DFT results

PBEsol run on CuAsSe (space group Pnma, No. 62), neutral Se vacancy, 24-atom cell finished: density of states N(E) averaged over approximately E_F ± 0.4 eV = 0.192 states/eV per atom
HSE06 run on silver arsenate (space group P-43n, No. 218), substitutional Se impurity at the As site, 1 in 4 finished: density of states N(E) averaged over approximately E_F ± 0.4 eV = 0.045 states/eV per atom
r2SCAN run on Ti2RuPt5 (space group Pbam, No. 55) finished: density of states N(E) averaged over approximately E_F ± 0.4 eV = 0.502 states/eV per atom
AM05 run on Hf3W3C4Si2 (space group P3m1), Nb substituting for Hf (site 2 of 3), 16.7% Nb finished: density of states N(E) averaged over approximately E_F ± 0.4 eV = 0.422 states/eV per atom
r²SCAN+SOC run on Zr3Nb2MoN6 (space group P-6m2, No. 187), neutral Mo antisite on the Zr site (site 2 of 2), 48-atom cell finished: density of states N(E) averaged over approximately E_F ± 0.4 eV = 0.397 states/eV per atom
BEEF-vdW run on NiAl3 (space group Pnma), Sn substituting for Ni, 1 in 8 finished: density of states N(E) averaged over approximately E_F ± 0.4 eV = 0.273 states/eV per atom
PBEsol run on gamma-TiAl (space group P4/mmm), Fe substituting for Al, 6.25% Fe finished: density of states N(E) averaged over approximately E_F ± 0.4 eV = 0.873 states/eV per atom
rVV10 run on Sn4S3Se4Te (space group Pm), neutral Sn vacancy (next to 4 S and 2 Se), 24-atom cell finished: density of states N(E) averaged over approximately E_F ± 0.4 eV = 0.228 states/eV per atom
PBEsol run on WMn2Pt9 (space group P4/mmm, No. 123) finished: density of states N(E) averaged over approximately E_F ± 0.4 eV = 0.761 states/eV per atom, spin polarization near E_F = 29.07 %, highest spin moment of any atom = 3.849 Bohr magnetons
PBEsol run on HfTiMn4 (space group F-43m, No. 216), neutral Mn antisite on the Hf site, 24-atom cell (remark: doubtful: two programs disagree under PBEsol) finished: density of states N(E) averaged over approximately E_F ± 0.4 eV = 1.314 states/eV per atom, total spin moment m_s of the cell = 7.91 Bohr magnetons, highest spin moment of any atom = 2.740 Bohr magnetons
PBEsol run on CaCuSn (space group Pnma, No. 62), substitutional Pb impurity at the Sn site, 1 in 8 finished: density of states N(E) averaged over approximately E_F ± 0.4 eV = 0.420 states/eV per atom
r2SCAN run on MnFe2Co4Pd2 (space group P3m1, No. 156), substitutional Ni impurity at the Pd site (site 2 of 2), 12.5% Ni finished: density of states N(E) averaged over approximately E_F ± 0.4 eV = 0.751 states/eV per atom, spin polarization near E_F = -59.71 %, total spin moment m_s of the cell = 70.25 Bohr magnetons, highest spin moment of any atom = 3.525 Bohr magnetons
vdW-DF3-opt2 run on Zr2CuTe4 (space group Fd-3m, No. 227) finished: density of states N(E) averaged over approximately E_F ± 0.4 eV = 0.486 states/eV per atom
PBEsol run on ThIrSi3 (space group I4mm, No. 107), substitutional Ga impurity at the Si site (5-fold site), under -2% of biaxial strain in the (001) plane (on the ordered crystal's own axes), 16.7% Ga finished: density of states N(E) averaged over approximately E_F ± 0.4 eV = 0.402 states/eV per atom
PBEsol run on A15 Nb3Ge (space group Pm-3n), V substituting for Ge, 1 in 8 finished: density of states N(E) averaged over approximately E_F ± 0.4 eV = 0.996 states/eV per atom
HSEsol run on Hf2Ge (space group I4/mcm, No. 140), substitutional Au impurity at the Hf site, 1 in 16 finished: density of states N(E) averaged over approximately E_F ± 0.4 eV = 0.409 states/eV per atom